First-principles data

Calculations on Ge2SiN4 [Cc] (+0.75% biaxial strain in the (001) plane) with GGA-PBEsol yield a ⟨σ_∥⟩ (tension positive) of 3.359 GPa.

Calculations on SrLaCuO4 [Cmmm] (-0.8% biaxial strain in the (001) plane) with GGA-PBEsol (remark: doubtful) yield a ⟨σ_∥⟩ (tension positive) of -1.969 GPa.

Calculations on BaCu2O2 [I41/amd] (-1.5% biaxial strain in the (100) plane) with GGA-PBE (remark: doubtful) yield a ⟨σ_∥⟩ (tension positive) of -2.132 GPa.

With GGA-PBEsol, we obtain for SnSb [Pmna] (-3% biaxial strain in the (001) plane) a ⟨σ_∥⟩ (tension positive) of -2.752 GPa.

With DFT-LDA, we obtain for ordered Cd0.625Hg0.375Te [Pm] (+1.5% biaxial strain in the (010) plane) a ⟨σ_∥⟩ (tension positive) of 0.959 GPa.

With GGA-PBEsol, we obtain for monoclinic HfO2 [P21/c] (+3% biaxial strain in the (001) plane) a ⟨σ_∥⟩ (tension positive) of 11.90 GPa.

With GGA-PBE, we obtain for CdZn5O6 [P3m1] (-1.5% biaxial strain in the (0001) plane, other dimensions held) a ⟨σ_∥⟩ (tension positive) of -4.190 GPa.

With GGA-PBE, we obtain for ordered In0.8Ga0.2Sb [Cm] (+2.4% biaxial strain in the (001) plane, other dimensions held) a ⟨σ_∥⟩ (tension positive) of 1.893 GPa.

Calculations on Ba2ZrTiO6 [P4/mmm] (+3% biaxial strain in the (100) plane, other dimensions held) with GGA-PBE yield a ⟨σ_∥⟩ (tension positive) of 9.612 GPa.

Calculations on In2SbBi [P4mm] (-2.4% biaxial strain in the (110) plane) with PBE+D3(BJ) yield a ⟨σ_∥⟩ (tension positive) of -1.451 GPa.

Calculations on ordered GeS0.5Te0.5 [Pm] (+0.8% biaxial strain in the (100) plane) with GGA-PBE yield a ⟨σ_∥⟩ (tension positive) of 0.399 GPa.

With GGA-PBE, we obtain for PbSn4Se5 [I4/mmm] (+2.4% biaxial strain in the (001) plane) a ⟨σ_∥⟩ (tension positive) of 2.631 GPa.